Computed values

V4SbSe8 (F-43m) by DFT (PBEsol) -> bulk modulus 61 GPa
Ba2ZrMnO6 (Fm-3m) by DFT (PBEsol) (remark: not the ground state) -> bulk modulus 174 GPa